Computed values

- the aqueous cleavage of the Si-O bond of Si(OH)3-OSiH3 (a cluster model of SiO2) by water (helped by F⁻), 3 further explicit waters, etchant at 1 mol/L, associative path: DLPNO-CCSD(T)/CBS//B3LYP-D4 plus ωB97M-V/SMD solvation (remark: this method missed its lab check) activation free energy at 25 °C (largest rise from the reactants or any earlier minimum) 76.2 kJ/mol, log10 of the Eyring rate constant per bond (s⁻¹) at 25 °C and 1 M etchant -0.6